Formula  Symmetry  System  Functional  Remark  Result
Pt₂Te₃  No. 167  Pb replacing Pt, substituted fraction x = 1/12  SOGGA11  -  near-Fermi-level density of states (DOS, window half-width ≈ 0.4 eV) 0.512 states/eV per atom
CaPdAgZn  R3m  (11-20) surface, 8.8 Å film  DFT-LDA  -  near-Fermi-level density of states (DOS, window half-width ≈ 0.2 eV) 0.452 states/eV per atom
Sr₂SnS₃(001) surface  No. 15  film 11.9 angstroms in thickness  HSEsol  -  theoretical band-gap energy 2.58 eV
Pd14CuBi  Amm2  neutral Pd vacancy (site 3 of 7), 32-atom cell  GGA-PBEsol  -  near-Fermi-level density of states (DOS, window half-width ≈ 0.4 eV) 1.303 states/eV per atom
CaRuNiSi₂(100) surface  No. 119  film 5.9 angstroms in thickness  BEEF-vdW  -  vacuum work function 4.38 eV
Cd₃Mg₃Se₅Te  No. 8  -  r²SCAN  -  mean atomic volume 28.6 Å3/atom
Ga₁₃C₂  No. 166  -  optB88-vdW  -  near-Fermi-level density of states (DOS, window half-width ≈ 0.4 eV) 0.291 states/eV per atom
Sr₂Hf₃O₈  No. 12  -  DD-RSH-CAM  -  theoretical largest energy gap near the Fermi level 7.621 eV; theoretical HOMO-LUMO energy gap ΔEHL 7.621 eV
In₄Al₂P₅As  No. 25  -  HSEsol  -  theoretical largest energy gap near the Fermi level 1.565 eV; theoretical HOMO-LUMO energy gap ΔEHL 1.565 eV
Fe₂CoPtNi₂(110) surface  No. 99  film 3.6 angstroms in thickness  MACE-MPA-0 (machine-learned potential)  -  surface energy per unit area 2.03 J/m2
HfZr₂N₃  No. 11  -  r²SCAN  -  near-Fermi-level density of states (DOS, window half-width ≈ 0.4 eV) 0.308 states/eV per atom; G_VRH 156.9 GPa; Young's modulus E in the Hill approximation 393.6 GPa; ν_VRH 0.254; longitudinal wave velocity of the polycrystalline aggregate 7.131 km/s; transverse acoustic velocity vT in polycrystalline form 4.094 km/s
NbCo₃Ni₃Al  No. 38  Ga replacing Al, substituted fraction x = 1/4  r²SCAN+rVV10  -  near-Fermi-level density of states (DOS, window half-width ≈ 0.4 eV) 0.707 states/eV per atom; spin polarisation in the vicinity of the Fermi level -43.88 %; net μ_spin per cell 15.21 μ_B; highest spin magnetic moment among all atomic sites 1.446 μ_B
Bi₂Ge₃O₉  No. 176  W replacing Bi, substituted fraction x = 1/4  DFT-LDA  doubtful: it includes the strain energy of another functional's geometry  substitutional energy 2.89 eV
Be₂Zn₃SSe₄  No. 8  -  GW (G0W0@PBE)  -  theoretical largest energy gap near the Fermi level 3.406 eV; theoretical HOMO-LUMO energy gap ΔEHL 3.406 eV
Ni₂AuGa(001) surface  No. 51  film 12.3 angstroms in thickness  HSEsol  -  near-Fermi-level density of states (DOS, window half-width ≈ 0.2 eV) 0.360 states/eV per atom
Pt₃Zn₂(101̄1) surface  No. 166  film 7.3 angstroms in thickness  HSE  -  near-Fermi-level density of states (DOS, window half-width ≈ 0.2 eV) 0.404 states/eV per atom
NiIn₂Te₄  No. 82  Pt replacing Ni, substituted fraction x = 1/5  AM05  -  near-Fermi-level density of states (DOS, window half-width ≈ 0.4 eV) 0.713 states/eV per atom
ordered PbS₀.₅Te₀.₅  No. 2  neutral vacant Pb site (next to 3 S and 3 Te), 32-atom supercell, elemental reference states  HSE  doubtful: it includes the strain energy of another functional's geometry  formation enthalpy 2.31 eV
Cu₂CdAlTe₄  No. 42  -  PET-OMat-S (machine-learned potential)  -  mean atomic volume 29.1 Å3/atom
akimotoite (magnesium metasilicate)  -  Pd replacing Si, substituted fraction x = 1/14  HSE  -  substitutional energy 7.83 eV
Be₃Zn₂CdSe₃Te₃  No. 157  -  GGA-PBEsol  -  formation energy from the elements -0.50 eV atom⁻¹
In₅N₂As₂Sb  No. 8  -  GGA-PBEsol  -  near-Fermi-level density of states (DOS, window half-width ≈ 0.4 eV) 0.150 states/eV per atom
Ni₂AgCuAl₆  No. 156  neutral vacant Al site (next to 1 Ag, 6 Al and 4 Ni), 40-atom supercell  r²SCAN  -  mean outward NN displacement Δr around the defect -0.053 angstrom; maximum host-atom displacement 0.189 angstrom
AuZn2Ga  P4/mmm  (110) surface, 12.3 Å film  GGA-PBEsol  -  near-Fermi-level density of states (DOS, window half-width ≈ 0.2 eV) 0.249 states/eV per atom
Na4In4As3P  P1  -  r²SCAN  -  directionally averaged hole effective mass (harmonic mean) 0.472 m_0; G_VRH 15.29 GPa; Young's modulus E in the Hill approximation 39.63 GPa; mixing energy relative to NaInP and NaInAs in the C2/m structure 0.991 meV/atom; ν_VRH 0.296; longitudinal wave velocity of the polycrystalline aggregate 3.538 km/s
Sc₃TaNb₂C₆(010) surface  No. 12  film 14.3 angstroms in thickness  rev-vdW-DF2  -  near-Fermi-level density of states (DOS, window half-width ≈ 0.2 eV) 0.258 states/eV per atom
LiC₂HO₂(010) surface  No. 2  film 4.7 angstroms in thickness  HSE06@PBE  -  E_vac − E_VBM 7.28 eV
Cs₂SnCl₄Br₂  No. 139  neutral Cs self-interstitial, 36-atom supercell  r²SCAN  -  maximum host-atom displacement 1.056 angstrom
Y₈C₃N  No. 166  -  GGA-PBEsol  -  near-Fermi-level density of states (DOS, window half-width ≈ 0.4 eV) 0.811 states/eV per atom; G_VRH 30.80 GPa; Young's modulus E in the Hill approximation 80.36 GPa; elastic stiffness constant C11 153.7 GPa; elastic stiffness constant C12 53.02 GPa; elastic stiffness constant C13 25.13 GPa
In₂AlP₃  No. 6  neutral P self-interstitial, 24-atom supercell, elemental reference states  r²SCAN+D3(BJ)-ATM  -  formation enthalpy 3.06 eV
Ag₈Sb(100) surface  No. 139  film 17.4 angstroms in thickness  r²SCAN  -  average nearest-neighbor distance ⟨dNN⟩ 2.847 angstrom; height difference between the highest and lowest nuclei in the film 15.83 angstrom; shortest interatomic distance 2.784 angstrom
ordered In₀.₂₅Al₀.₇₅P(010) surface  No. 8  film 7.9 angstroms in thickness  HSE  -  average nearest-neighbor distance ⟨dNN⟩ 2.350 angstrom; height difference between the highest and lowest nuclei in the film 6.521 angstrom; shortest interatomic distance 2.300 angstrom